{"formula": "BaRh2In9", "sg": "P6/mmm", "case": "Ge_In (10-fold site), 1 in every 18 substituted", "xc": "PBEsol", "substitution energy [eV]": 0.5}
{"formula": "RuO2", "sg": "Pa-3", "case": "Ir substituting for Ru, 1 in 8", "xc": "r2SCAN+SOC", "remark": "doubtful: it includes the strain energy of another functional's geometry", "substitution energy [eV]": 0.5}
{"formula": "Pd12Zn3Bi", "sg": "P4/mmm", "case": "Cu_Zn (site 2 of 2), 1 in every 6 substituted", "xc": "r²SCAN", "substitution energy [eV]": 1.1}
{"formula": "AuCu5Sn6", "sg": "R-3", "case": "In_Sn, 1 in every 12 substituted", "xc": "N12", "remark": "doubtful: it includes the strain energy of another functional's geometry", "substitution energy [eV]": 0.2}
{"formula": "L12 Fe3Pt", "sg": "Pm-3m", "case": "V substituting for Fe, 1 in 24", "xc": "MACE-MPA-0 (machine-learned potential)", "substitution energy [eV]": -0.8}
{"formula": "montroydite (HgO)", "sg": "Pnma", "case": "Cd substituting for Hg, 1 in 16", "xc": "r2SCAN+rVV10+SOC", "substitution energy [eV]": -1.3}
{"formula": "Ta2W", "sg": "C2/m", "case": "Nb_W, 1 in every 12 substituted", "xc": "r2SCAN+D3(BJ)-ATM+SOC", "remark": "doubtful: it includes the strain energy of another functional's geometry", "substitution energy [eV]": 0.2}
{"formula": "theta-TaN", "sg": "P-6m2", "case": "Ni substituting for Ta, 1 in 18", "xc": "HSE06", "substitution energy [eV]": 4.0}
{"formula": "C11b Ti2Pd", "case": "Hf_Ti, 1 in every 18 substituted", "xc": "PET-MAD-S 1.6 (machine-learned potential)", "substitution energy [eV]": 0.1}
{"formula": "Ta2VO6", "sg": "P42/mnm", "case": "F_O (site 2 of 2), 1 in every 24 substituted", "xc": "r²SCAN", "remark": "not the ground state", "substitution energy [eV]": 0.8}
{"formula": "Ga5Al3Se4S4", "sg": "P3m1", "case": "P substituting for S (site 1 of 4), 1 in 12", "xc": "rVV10", "substitution energy [eV]": 1.8}
{"formula": "Y8As4P3S", "sg": "R-3m", "case": "Se_P, 1 in every 6 substituted", "xc": "MACE-MPA-0 (machine-learned potential)", "substitution energy [eV]": -0.7}
{"formula": "Cu3AsS4", "sg": "P-43m", "case": "Ta_As, 1 in every 4 substituted", "xc": "PBEsol", "substitution energy [eV]": -2.3}
{"formula": "Pt2B", "sg": "P63/mmc", "case": "Cl substituting for B, 1 in 8", "xc": "PBEsol", "substitution energy [eV]": 3.7}
{"formula": "ScI3", "case": "Y_Sc in a sheet, 1 in every 8 substituted", "xc": "PET-OMat-S (machine-learned potential)", "substitution energy [eV]": -0.7}
{"formula": "Sc3Co2In4", "sg": "P-6", "case": "Mn_Co (6-fold site), 1 in every 6 substituted", "xc": "r2SCAN+rVV10", "substitution energy [eV]": 0.1}